Computed values

With ωB97M-V//r2SCAN+rVV10, we obtain for acetic acid adsorbed on α-quartz SiO2(0001) with 9.7 geminal silanols per nm² (molecular adsorption, coverage 0.70 nm⁻²) (remark: the same calculation in r2SCAN+rVV10 missed its lab check) an adsorption energy (negative if bound) of -0.67 eV.
Calculations on oxygen vacancy (V_O) in low-density amorphous InGaZnO4 (ρ = 4.75 g/cm³) (168-atom cell, configuration 2) with HSE06 (relaxed in HSE06) + transition-state theory with r2SCAN prefactors (remark: a learned potential made the glass; not checked against measurements; the highest saddle's energy is only estimated) yield a log10 of the defect's diffusivity in cm²/s (charge +2, at 100 °C) of -24.5, a log10 of the defect's diffusivity in cm²/s (charge +2, at 200 °C) of -19.5, a log10 of the defect's diffusivity in cm²/s (charge +2, at 300 °C) of -16.2 and a log10 of the defect's diffusivity in cm²/s (charge +2, at 400 °C) of -14.0.
With r2SCAN on r2SCAN+rVV10 geometries, we obtain for a surface Ta atom (bonded to 10 Ta, and to O of the adsorbate; level with the adsorbate-free surface's top heavy atom; one of 2 alike) beside reacted MeOH (split into CH3O (on Ta) and H (on Ta)) on bare Ta(110) (coverage 0.81 per nm²) (remark: other products may be lower) a Bader charge of Ta (ground state) of 0.15 e, a Bader charge of Ta (with the core hole, counting its charge) of -0.54 e and a range of the initial-state Ta 4f7/2 shifts over the like atoms (highest less lowest) of 0.18 eV.
With PBEsol on r2SCAN+rVV10 geometries, we obtain for a wurtzite-phase Al0.75Y0.25N (0001) layer between two grounded Si-terminated CoSi2 (111) contacts (8 cation planes thick, ordered alloy with zigzag chains of the rarer cation, fluorite-type CoSi2 strained to fit the film, abrupt single-domain model) (remark: not checked against measurements; an electrode reconstructed) an out-of-plane electric field in the film (negative if it opposes the polarization) of 2.8 MV/cm.
With r²SCAN, we obtain for an In atom (bonded to 6 O; 3.74 Å from the defect) at an O vacancy (charge +2; the missing O was bonded to 1 In, 1 Ga and 2 Zn; nearest metals Zn at 1.7 Å, In at 2.3 Å, Ga at 2.5 Å, Zn at 3.1 Å and Zn at 3.3 Å) in amorphous InGaZnO_x (In/Ga/Zn molar ratio 1/1/2) (remark: such values missed their lab check, which had only other elements; a learned potential made the glass; includes a lasting rearrangement of the glass) a quadrupole coupling C_Q of ¹¹⁵In of 74 MHz and a field-gradient asymmetry η of 0.33.
With a mean-field microkinetic model on RPBE//rev-vdW-DF2 (worse than guessing on published processes), we obtain for molybdenum thermal ALD on the Mo(110) surface by alternating MoF6 and HCOOH pulses (doses: 10 Pa for 2 s then 100 Pa for 10 s, with 5 s purges) (remark: this model missed its lab check; saturation is unsure, as dense layers rebuild the surface; no growth of Mo, with solid MoF3 favoured; that may be false, as this functional puts deposition too far uphill) a net Mo growth per cycle (100 °C) of 0.00 atoms/nm².
With DD-r2SCAN, we obtain for Si-site Ta (Ta(Si)) in 4H-silicon carbide (P6_3mc) (most favourable atomic arrangement for each defect charge) (remark: not checked against measurements) a relaxation volume (charge 0) of 8.5 Å³, a slope of the formation energy with tensile biaxial strain in the (001) plane (charge 0) of -290 meV/%, a slope of the formation energy with tensile strain under uniaxial stress along [100] (charge 0, minimum over orientations) of -122 meV/% and a slope of the formation energy with tensile strain under uniaxial stress along [100] (charge 0, maximum over orientations) of -103 meV/%.
With optB88-vdW//r2SCAN+rVV10, we obtain for MoCl5 adsorbed on a full inhibitor layer of trichloro(propyl)silane (bound by Si(nPr)Cl3 + H* → SiC3H7Cl2* + HCl; 2.7 per nm²) on a-Al2O3 (7.2 OH/nm²) (supercell area of 1.11 nm²) (remark: not checked against measurements; one patch of a glass that a learned potential made; the slab has a lower form) a molecular adsorption energy (negative if bound) of -1.07 eV.
Calculations on the jump of one solute In atom into a neighboring Ru vacancy in Ru (P63/mmc) (2.7 Å jump with fractional vector 1, 1, 0) with PBEsol (remark: not checked against measurements) yield an energy barrier of 0.99 eV.
With B2GP-PLYP-D3(BJ)//ωB97X-D3(BJ), we obtain for gaseous IrH (name: iridium monohydride) (remark: not checked against measurements) a vertical ionization energy of 8.82 eV and an adiabatic ionization energy of 8.82 eV.
With r2SCAN-D4//ωB97X-D3(BJ), we obtain for the gas-phase dissociative electron attachment e⁻ + GaMeBr2 → GaBr2 + CH3⁻ (remark: not checked against measurements) a thermochemical threshold energy at 0 K of 2.99 eV.
Calculations on Hf-site Al (Al(Hf)) in baddeleyite-type hafnium oxide (-1 charge state, excluding phonon scattering by free carriers, isotropic average) with PBEsol (partly with r2SCAN force constants) + T-matrix and Boltzmann transport (remark: the same calculation in r2SCAN missed its lab check on dopants that give free carriers; the defect's scattering is probably a little low; the host's anharmonic force constants fit less well than usual) yield a threshold defect concentration (lowering the lattice thermal conductivity at 300 K by 10%) of 6.1e+19 cm⁻³ and a threshold defect concentration (lowering the lattice thermal conductivity at 300 K by 50%) of 9.2e+20 cm⁻³.